Computed values

Compound & Space group & Theory & Remark & Hole conductivity effective mass (directional harmonic mean) [m_0] \\
\hline
pyrite-type platinum diarsenide & - & DFT (PBEsol) & doubtful: the gap is so narrow that the bands may be inverted & 0.188 \\
Hf2 S3 Se3 Zr1 & Cm & rMS-RPBEl & - & 0.670 \\